DFT results

Crystal & Symmetry & Case & Functional & Remark & Result \\
\hline
hexagonal V$_{36}$Rh$_{17}$SiC$_{18}$ & P$\bar{6}$m2 & - & r²SCAN & - & crystallographic density D$_{x}$ 7.77 g/cc; decomposition energy (negative if stable) 30 meV/atom; cohesion energy 6.14 eV per atom; Fermi-level density of states 0.72 per eV per atom \\
V48ON30 & R-3 & no spin & r²SCAN & - & crystallographic density D$_{x}$ 6.19 g/cc; cohesion energy 5.84 eV per atom; Fermi-level density of states 0.57 per eV per atom \\
NdNi4Al & Cmmm & - & r²SCAN & 4f levels left out & calculated bandgap 0.00 eV \\
brucite (Mg(OH)$_{2}$) & - & - & the RPA on parting layers (on PBEsol's orbitals, with r²SCAN+rVV10's spacing and relaxation) & - & exfoliation energy in the random phase approximation 19.1 meV/Å² \\
NiWO4 & P2/c & - & r²SCAN+U & - & net spin moment 0.00 Bohr magnetons per atom \\
FeNi4Pt4 & I4/mmm & neutral Fe vacancy & r²SCAN & - & change in net magnetic moment per vacancy -3.33 Bohr magnetons \\
rhombohedral InNb$_{6}$Te$_{8}$ & R$\bar{3}$ & - & r²SCAN & - & volume 27.2 Å^3/atom \\
monoclinic Li$_{2}$Ti$_{3}$O$_{7}$ & P2$_{1}$/m & - & HSE & - & ΔH$_{f}$ -2.97 eV per atom \\
trigonal GdGaGe & P3m1 & - & r²SCAN & - & volume 21.4 Å^3/atom \\
NdZnAsO & P4/nmm & - & derived from HSE06, and from the study of doping limits (r²SCAN, against HSE06's band edges) & - & Fermi energy range ΔE$_{F}$ between the two doping limits 1.87 eV \\
BeCdSn2P4 & I-4 & (110) surface & band alignment in G0W0 (on r²SCAN's bands) & - & one-shot GW electron affinity at the most stable facet 4.30 eV \\
cubic Laves phase CaIr$_{2}$ & - & (311)-oriented surface, slab: large & RPBE & - & adsorption energy of atomic oxygen at the GGA-RPBE level -1.13 eV; RPBE-calculated adsorption energy E$_{ads}$ for CO -2.81 eV; E$_{ads}$(O) − E$_{ads}$(CO) (RPBE) 1.67 eV \\